{"formula": "second intermediate in the aqueous cleavage of the Si-Si bond of Si(SiH3)2(OH)-SiH3 (a cluster model of silicon) by F⁻", "case": "2 further explicit waters, etchant at 1 mol/L, associative path; at this point: with the bond broken and a new group on the center", "xc": "B3LYP-D4/C-PCM", "Si–Si distance to the leaving group [Å]": 4.084, "Si–F bond distance (new bond) [Å]": 1.646, "∠(new bond, bond to LG) [deg]": 108}
{"formula": "amorphous Ga-Zn oxide (Ga:Zn = 2:1)", "case": "Ga atom (bonded to 5 O; 2.88 Å from the defect) at interstitial H (charge -1; as a hydroxyl; nearest metals Ga at 2.4 Å, Zn at 2.4 Å, Ga at 2.7 Å, Ga at 2.9 Å and Ga at 2.9 Å)", "xc": "LAK on r2SCAN geometries", "remark": "such values missed their lab check; a learned potential made the glass; metals trap two of the electrons, and in HSE06 such forms are almost never as stable as charge +1; includes a lasting rearrangement of the glass; the sign means little, as η is near 1", "C_Q(⁷¹Ga) [MHz]": 17.9}
{"formula": "HfAl", "sg": "Cmcm", "case": "jump of one matrix aluminum atom into an adjacent vacant aluminum site, hop length 4.27 Å, hop vector (0, 0, 1) in units of the lattice vectors a, b, c", "xc": "r2SCAN meta-GGA", "remark": "not checked against measurements; another atom leaves its site on the way", "activation barrier for the jump [eV]": 5.26}
{"formula": "F on O's site in amorphous InGaZnO4 of low density (5.24 g/cm³)", "case": "at an O site originally bonded to Ga at 1.84 Å, Ga at 1.84 Å, Zn at 2.04 Å", "xc": "HSE06 hybrid DFT", "remark": "a learned potential made the glass; not checked against measurements; one site in one model", "O-vacancy filling reaction energy vs. ½F2 (q_empty = 0, q_filled = +1, EF at CBM, favorable below zero) [eV]": -3.72, "O-vacancy filling reaction energy vs. ½F2 (q_empty = +2, q_filled = +1, EF at CBM, favorable below zero) [eV]": -4.68}
{"formula": "COH* → OH* + C* reaction on aluminum-terminated θ-CuAl2(001)", "xc": "r2SCAN+rVV10//rev-vdW-DF2", "remark": "the same calculation in rev-vdW-DF2 missed its lab check", "forward activation barrier from the adsorbed reactant [eV]": 0.34}
{"formula": "formation of [Si(C2H3O2)2(OH)3]⁻ and H2O from [Si(C2H3O2)(OH)4]⁻ and C2H4O2 in aqueous media", "case": "ligand, in any protonation state: acetate", "xc": "r2SCAN-D4/SMD//B3LYP-D4 with no outer waters", "remark": "not checked against measurements, and ωB97M-V/SMD's mean absolute error on binding constants is 8.1 log units", "decimal logarithm of the equilibrium constant K at 25 °C": 1.4}
{"formula": "OH⁻-induced splitting of Ga(OH)2(H2O)-AsH2 (GaAs model cluster) at its Ga–As bond under aqueous conditions", "case": "2 further explicit waters, etchant at 1 mol/L, an alternative to the lowest path found, hydrolysis", "xc": "PBE0-D3(BJ)/SMD//B3LYP-D4", "remark": "this method missed its lab check; the metal has fewer neighbors than in many solids, so may react far more easily than its film; the metal may hold too few waters; ωB97M-V's barriers on metals are below measured ones", "Gibbs free energy barrier at 25 °C (largest rise from the reactants or any preceding minimum) [kJ/mol]": 114.7}
{"formula": "silver", "sg": "Fm-3m", "case": "interstitial F atom", "xc": "RPBE", "remark": "not checked against measurements", "relative formation energy of F (most stable site = 0) [eV]": 0.41}
{"formula": "amorphous 1:1:2 indium-gallium-zinc oxide", "case": "O atom (bonded to 1 In, 1 Ga and 1 Zn; 1.75 Å from the defect) at interstitial H (charge +1; as a hydroxyl; nearest metals Zn at 2.6 Å, In at 2.6 Å, In at 2.8 Å, Zn at 2.8 Å and Ga at 3.0 Å)", "xc": "LAK on r2SCAN geometries", "remark": "such values missed their lab check; a learned potential made the glass", "¹⁷O quadrupole coupling constant (C_Q) [MHz]": 2.97}
{"formula": "Si(100)-(2×1), with one OH and one H on each dimer, and every OH on the same side of the row versus amorphous SiO2 with 4.1 OH per nm²", "case": "initial uptake of Mo(CO)6 with no inhibitor, precursor gas at 10 Pa", "xc": "transition-state theory on r2SCAN+rVV10 (no better than guessing on published processes)", "remark": "this method missed its lab check on sticking probabilities; first steps on ideal surfaces, not a film's selectivity; one patch of a glass that a learned potential made; the slab has a lower form; this approach missed its lab check on selectivity", "log10 of the uptake rate on hydroxylated Si over that on SiO2 (150 °C)": -5.3, "log10 of the uptake rate on hydroxylated Si over that on SiO2 (250 °C)": -4.2, "log10 of the uptake rate on hydroxylated Si over that on SiO2 (350 °C)": -3.5}
{"formula": "rutile GeO2", "sg": "P42/mnm", "case": "vacancy of Ge next to a vacancy of O, charge -1, spin 1/2, about Cs symmetry, nucleus: Ge with 6 O at 1.78 to 1.95 Å, 3.34 Å from the atom with the most spin, mean of 2 alike", "xc": "HSE06 hybrid DFT", "remark": "the isotropic part lacks core polarization", "isotropic hyperfine coupling A_iso of the ⁷³Ge nucleus [MHz]": 0.96, "b(⁷³Ge) (hyperfine tensor with A∥ = a + 2b) [MHz]": -0.08}
{"formula": "F-atom loss on electron ionization of gaseous IrF(CO)3 (products: Ir(CO)3⁺ + F + 2 e⁻)", "xc": "B2GP-PLYP-D3(BJ)//ωB97X-D3(BJ)", "remark": "not checked against measurements", "thermodynamic energy threshold E_thr at 0 K [eV]": 12.39}
{"formula": "reaction Co(acac)2* → Co(acac)* + acac* on Si-terminated CoSi2(111)", "case": "acac: acetylacetonate", "xc": "harmonic transition-state theory on r2SCAN+rVV10//rev-vdW-DF2", "remark": "the same calculation in rev-vdW-DF2 missed its lab check on barriers; may be bound too weakly, as this method favours another spin; DFT didn't follow the whole path", "log10 kf(200 °C) in s⁻¹": 8.8, "log10 kf(300 °C) in s⁻¹": 9.7, "log10 kf(400 °C) in s⁻¹": 10.4, "log10(k_rev/s⁻¹) at 300 °C, per site at unit coverages": 2.7, "log10 of the reactive sticking probability at 300 °C": 0.0}
{"formula": "pristine copper (111) substrate", "case": "C atom (in C6H15InN; bonded to 2 H, C and In) of reacted (3-dimethylaminopropyl)dimethylindium (split into C6H15InN (on Cu) and CH3 (on Cu)), 1.14 nm⁻² coverage", "xc": "RPBE ΔSCF on r2SCAN+rVV10 geometries", "remark": "its lab check passed, but had no case like this; other products may be lower", "EB(C 1s) (EF = 0, calibrated to one experimental line) [eV]": 283.66}
{"formula": "slab model of the orthorhombic Pca21 Hf0.5Zr0.5O2 (111) surface (free-standing, 5 cation layers)", "case": "P along c, Hf and Zr ordered on alternate planes, 2 NH substituted for as many O per 45 Å² on each face", "xc": "r2SCAN+rVV10", "remark": "not checked against measurements", "average bond length d_avg of O coordinated to 4 metal atoms at the surface with positive polarization charge [Å]": 2.19, "avg. Bader charge of O (CN = 4, +P surface) [e]": -1.35}
{"formula": "NiCl2 surface with (10-14) orientation", "case": "reaction Ni(NMe3)* + NMe3(g) → Ni(NMe3)2* at a top Ni atom (originally bonded to 5 Cl), periodic surface cell, 1.44 nm² in area", "xc": "r2SCAN+rVV10", "remark": "not checked against measurements", "reaction energy for uptake of the ligand [eV]": 0.16}
{"formula": "CH2CO(a) → CH2(a) + CO(a) on the tungsten (110) surface", "xc": "rev-vdW-DF2", "C–C separation in the transition state of the bond undergoing scission [Å]": 1.86, "magnitude of the TS imaginary frequency with the slab atoms held fixed [cm⁻¹]": 331, "net Bader charge of the adsorbate at the transition state [e]": -1.36, "ΔE_ZPE‡ for the forward reaction [eV]": -0.09}
{"formula": "gas-phase reaction TaEt5 → TaEt4 + Et", "xc": "a collision-limit estimate on ωB97M-V//PBE0-D3(BJ)", "remark": "not checked against measurements", "log₁₀ of the upper-bound high-pressure-limit rate coefficient in s⁻¹ at 200 °C": -2.5, "log₁₀ of the upper-bound high-pressure-limit rate coefficient in s⁻¹ at 300 °C": 1.5, "log₁₀ of the upper-bound high-pressure-limit rate coefficient in s⁻¹ at 400 °C": 4.4}
{"formula": "HCOOH(ad) on a Ru(0001) slab preloaded with 1.9 C5H4Et groups per nm²", "case": "slab area 1.59 × 10⁻¹⁴ cm² per cell", "xc": "rev-vdW-DF2", "remark": "this method missed its lab check on clean surfaces; the clean surface's cell may differ in width", "change in E_ads with respect to the pristine surface (positive = less strongly bound) [eV]": 0.09}
{"formula": "gaseous HfCpF", "case": "name: (cyclopentadienyl)fluorohafnium", "xc": "ωB97M-V without VV10//ωB97X-D3(BJ)", "remark": "not checked against measurements; spin-contaminated", "mean electronic polarisability at zero frequency [Å³]": 16.1}
{"formula": "intact H2 molecule in the interstitial space of amorphous In–Ga–Zn oxide (In/Ga/Zn = 2/3/1)", "case": "averaged over sites lining the voids", "xc": "HSE06 + transition-state theory with r2SCAN prefactors", "remark": "a learned potential made the glass; not checked against measurements", "log₁₀(k/s⁻¹) of the lowest-barrier H2 migration hop at 100 °C, q = 0": -1.2, "log₁₀(k/s⁻¹) of the lowest-barrier H2 migration hop at 250 °C, q = 0": 2.7, "log₁₀(k/s⁻¹) of the lowest-barrier H2 migration hop at 400 °C, q = 0": 4.9}
{"formula": "gas-phase reaction CFCOH → CFCO + H", "xc": "r2SCAN-D4//PBE0-D3(BJ)", "ΔH_298K of reaction [kJ/mol]": 229.5}
{"formula": "planar-constrained hexagonal h-AlN with 25% of the cations replaced by Zn and 12.5% by Ta", "case": "fully relaxed, single Al30Zn12Ta6N48 SQS", "xc": "DFT (PBEsol)", "remark": "not checked against measurements", "total energy relative to the wurtzite structure [meV per formula unit]": 133.5}
{"formula": "aqueous cleavage of the Hf-N bond of Hf(NH2)3-NHHf(NH2)3 (a cluster model of a nitrogen-rich nitride of Hf) by HCl", "case": "3 additional explicit water molecules, 1 M preassociated etchant, incoming ligand binds to the metal first", "xc": "LC-ωPBE-D3(BJ)/SMD//B3LYP-D4", "remark": "this method missed its lab check; the change with temperature is unreliable; rough, as its top isn't a saddle; the metal has fewer neighbors than in many solids, so may react far more easily than its film; the metal may hold too few waters; ωB97M-V's barriers on metals are below measured ones; forms with a further bridge, which can be much lower, were left out", "log10 k (Eyring, per bond, k in s⁻¹, 80 °C, 1 M preassociated etchant)": 3.8}